Compound & System & Functional & Remark & Gibbs energy of reaction at 700 K and 1 bar [kJ/mol] \\
\hline
gas-phase reaction Ru(vtms)(CO)4 → Ru(CO)4 + SiMe3(vinyl) & vtms: vinyltrimethylsilane & ωB97M-V//PBE0-D3(BJ) & this method missed its lab check & -14 \\